1. SnPt4Se10 (space group C2/m): PET-MAD-S 1.6 (machine-learned potential) (remark: doubtful: it includes the strain energy of another functional's geometry) ΔH_f -0.42 eV per atom
2. ordered In0.5Ga0.5S (space group P-3m1): LDA (remark: doubtful: it includes the strain energy of another functional's geometry) ΔH_f -0.62 eV per atom
3. InSb (indium(III) antimonide) (space group Imm2): SevenNet-0 (machine-learned potential) ΔH_f 0.01 eV per atom; vs observed: InSb (cubic, F-43m): formation enthalpy -30.5 kJ/mol, or -0.158 eV/atom (298 K)
4. zinc blende gallium(III) arsenide (space group F-43m): AM05 ΔH_f -0.35 eV per atom; vs observed: formation enthalpy -74.1 kJ/mol (zincblende, 298.15 K)
5. YCI (space group C2/m), sheet, 1 layer: LDA ΔH_f -1.10 eV per atom
6. CuNi (space group P4/nmm): WC ΔH_f 0.02 eV per atom
7. Mn6Ni16P7 (space group Fm-3m): LDA (remark: doubtful: it includes the strain energy of another functional's geometry) ΔH_f -0.44 eV per atom
8. B4Ir6LuY (space group P6/mmm): SCAN (remark: doubtful: it includes the strain energy of another functional's geometry) ΔH_f -0.77 eV per atom
9. Ag3NbO4 (space group C2/c): PW91 ΔH_f -1.23 eV per atom
10. TiRu2Al (space group P4/mmm): r²SCAN ΔH_f -0.83 eV per atom
11. CoGeRuZn (space group F-43m): GGA-PBEsol ΔH_f -0.18 eV per atom
12. Br3CuRb (space group Pbcn): GGA-PBEsol (remark: not the ground state) ΔH_f -1.00 eV per atom
13. Co4Pd3 (space group C2/m): rVV10 (remark: doubtful: it includes the strain energy of another functional's geometry) ΔH_f 0.10 eV per atom
14. AgAuSSe (space group R3m): PET-OMat-S (machine-learned potential) ΔH_f 0.10 eV per atom
15. Ba2O6RuTi (space group P4/mmm): SevenNet-0 (machine-learned potential) ΔH_f -2.46 eV per atom
16. ordered Sn0.5Ge0.25Si0.25 (space group R3m): r²SCAN ΔH_f 0.08 eV per atom
17. CHfN2Ti2 (space group Immm): PET-MAD-S 1.6 (machine-learned potential) ΔH_f -1.70 eV per atom
18. Be3Mn4OsTi8 (space group Pm-3m): GGA-PBE ΔH_f -0.27 eV per atom
19. Bi2S2BrCl (space group Pmn21): LAK (remark: doubtful: it includes the strain energy of another functional's geometry) ΔH_f -0.76 eV per atom
20. Co2GeSi (space group P21): GGA-PBE (remark: doubtful: it includes the strain energy of another functional's geometry) ΔH_f -0.25 eV per atom
21. Ni3Pd (space group Pmmm): MACE-MPA-0 (machine-learned potential) ΔH_f 0.04 eV per atom
22. Al2As2GaSb (space group P3m1): GGA-PBE ΔH_f -0.30 eV per atom
23. ordered ZnTe0.25Se0.75 (space group P-43m): PBEsol+D3(BJ) (remark: doubtful: it includes the strain energy of another functional's geometry) ΔH_f -0.48 eV per atom
24. Hf2Si8TaTi (space group Pm): GGA-PBEsol ΔH_f -0.58 eV per atom
25. MoNbS4 (space group C2/m), 2D slab, 1 monolayer: PBE+D3(BJ) ΔH_f -0.99 eV per atom
26. AlBN2 (space group R3m): PBEsol+D3(BJ) (remark: doubtful: it includes the strain energy of another functional's geometry) ΔH_f -1.13 eV per atom
27. B2AsSb (space group R3m): PET-MAD-S 1.6 (machine-learned potential) ΔH_f 0.16 eV per atom
28. CoNiPt6Si8 (space group Cm): AM05 (remark: doubtful: it includes the strain energy of another functional's geometry) ΔH_f -0.72 eV per atom
29. Cs2O3Pb (space group Cmcm): SevenNet-0 (machine-learned potential) ΔH_f -1.23 eV per atom
30. HgS2SeZn2 (space group P3m1): MACE-MPA-0+D3(BJ) (machine-learned potential) ΔH_f -0.57 eV per atom
31. AgAs2BaRh (space group I-4m2): PET-MAD-S 1.6 (machine-learned potential) ΔH_f -0.61 eV per atom
32. CSTi4 (space group I-4m2): PET-OMat-S (machine-learned potential) ΔH_f -0.67 eV per atom